the elementary step SiH(CH3)3* → SiH(CH3)2* + CH3* on Mo(110) at an Si precoverage of 10.7 nm⁻² (A = 1.12 nm²) was studied in rev-vdW-DF2, where its stretched Si-C bond length in the TS geometry (bond breaking) equals 2.44 Å, its magnitude of the TS imaginary frequency with the slab atoms held fixed equals 116 cm^-1, its Bader charge on the adsorbate in the transition state (net) equals -0.03 e and its ZPE difference between transition state and initial state equals -0.05 eV. Within rev-vdW-DF2, the reaction cyclo[CH(SiI3)CHCHCHCH]* → (Cp)* + SiI3* on Si-terminated Mo5Si3(110) (remark: the barrier may be far too high, as the path may not begin at the reactant's lowest pose; DFT didn't follow the whole path) is found to have a stretched Si-C bond length in the TS geometry (bond breaking) of 1.93 Å, a magnitude of the TS imaginary frequency with the slab atoms held fixed of 17 cm^-1, a Bader charge on the adsorbate in the transition state (net) of -0.14 e and a ZPE difference between transition state and initial state of -0.03 eV. the reaction cyclo[CH(SiCl3)CHCHCHCH]* → (Cp)* + SiCl3* on Si/Ti-terminated C54-TiSi2(131) (axes a < b < c) was studied in rev-vdW-DF2, where its stretched Si-C bond length in the TS geometry (bond breaking) equals 2.27 Å, its magnitude of the TS imaginary frequency with the slab atoms held fixed equals 149 cm^-1, its Bader charge on the adsorbate in the transition state (net) equals -0.93 e and its ZPE difference between transition state and initial state equals -0.02 eV. the dissociation of cyclo[CH(SiI3)CHCHCHCH]* into cyclopentadienyl* and SiI3* on the Si-terminated (021) surface of ZrSi2 (axes c < a < b) was studied in rev-vdW-DF2, where its stretched Si-C bond length in the TS geometry (bond breaking) equals 2.40 Å, its magnitude of the TS imaginary frequency with the slab atoms held fixed equals 120 cm^-1, its Bader charge on the adsorbate in the transition state (net) equals -1.03 e and its ZPE difference between transition state and initial state equals -0.03 eV.